First-principles data

At the DFT-r2SCAN level, tetragonal LaPdAs (#109) shows a ΔE_f of -1.35 eV atom⁻¹. At the r2SCAN+rVV10 level, Hg2TeCl2 (P21/m) shows a ΔE_f of -0.60 eV atom⁻¹. At the DFT-PBE level, orthorhombic CaSc2O4 (#63) shows a ΔE_f of -3.37 eV atom⁻¹. At the r2SCAN+D4 level, monoclinic Mo2TeBr5 (#12) shows a ΔE_f of -0.64 eV atom⁻¹. According to r2SCAN+rVV10, rhombohedral BaCu4As2 (#166) has a ΔE_f of -0.41 eV atom⁻¹. According to DFT-r2SCAN, tetragonal NaLaTiO4 (#129) has a ΔE_f of -3.24 eV atom⁻¹. According to DFT-r2SCAN, monoclinic Lu2NbO5(OH) (#9) has a ΔE_f of -3.12 eV atom⁻¹. According to r2SCAN+U, NaNbO3 (P4mm) has a ΔE_f of -2.81 eV atom⁻¹. Experiment gives NaNbO3 (Pbcm) a formation enthalpy of -1315.9 kJ/mol (298 K).